DFT results

Within r²SCAN+rVV10, a neutral Sb atom on Si's site in biaxially strained (−3.0%) clean Si(001)-(2×1) (2.22 nm² slab cell) (remark: this method missed its lab check; may include the trapping of the dopant's carrier) is found to have a ΔE(9→6), negative when favorable of -0.12 eV.